Calculated properties

PBEsol predicts that ordered Cs$_{0.5}$Rb$_{0.5}$InBr$_2$ (space group C2) has a formation energy of -1.27 eV atom⁻¹. HSE06 gives Au5Cu4Ga2 (space group C2/m) (remark: doubtful: it includes the strain energy of another functional's geometry) a formation energy of -0.11 eV atom⁻¹. HSE06 gives Nb$_2$Ta (space group I4/mmm) (remark: doubtful: it includes the strain energy of another functional's geometry) a formation energy of 0.00 eV atom⁻¹. r2SCAN gives ordered In$_{0.5}$Ga$_{0.5}$P$_{0.25}$Sb$_{0.75}$ (space group P3m1) a formation energy of -0.23 eV atom⁻¹. r2SCAN+SOC gives Heusler SnPd$_2$Sc a formation energy of -0.90 eV atom⁻¹. r2SCAN predicts that BaGeP2 (space group I-42d) has a formation energy of -0.71 eV atom⁻¹. rVV10 gives a sheet of AgGeSeS2 (space group C2/m) (1 layer) a formation energy of -0.15 eV atom⁻¹. HSE06 predicts that CaIrB (space group C2/m) (remark: doubtful: it includes the strain energy of another functional's geometry) has a formation energy of -0.59 eV atom⁻¹. RPA@r2SCAN gives Ga3SiCP3 (space group Pm) a formation energy of -0.22 eV atom⁻¹. r2SCAN+rVV10 gives Sn$_2$MgO$_5$ (space group Cmc2$_1$) a formation energy of -2.15 eV atom⁻¹. LDA predicts that SnNiCuAg (space group R$\bar{3}$m) (remark: doubtful: it includes the strain energy of another functional's geometry) has a formation energy of 0.03 eV atom⁻¹. PET-OMat-S (machine-learned potential) gives YCu2Ga2 (space group P4/nmm) a formation energy of -0.44 eV atom⁻¹.